Calculated properties

Q: What does hybrid DFT (HSE06) give for an O vacancy with added H near the interface of amorphous Al2O3 on amorphous InGaZn4O7 (0.4 Å into the amorphous Al2O3 from interface 2) (remark: one site in one model; the defect moves or rebonds away from this site; a lower state of another sort isn't counted; an unsure charge correction; a lower structure may be missing; the passivant doesn't stay bonded at the defect; includes a wider rearrangement of the stack; not checked against measurements)?
A: The binding energy of H relative to interstitial H at 4.5 Å into the amorphous Al₂O₃, positive for bound, EF at the a-InGaZn₄O₇ VBM is -0.91 eV, the binding energy (positive if bound) relative to interstitial H 4.5 Å into the amorphous Al₂O₃, Fermi level at mid-gap of amorphous InGaZn₄O₇ is -0.91 eV and the EB, positive when bound, relative to interstitial H 4.5 Å deep in amorphous Al₂O₃, EF = E_CBM of amorphous InGaZn₄O₇ is -0.91 eV.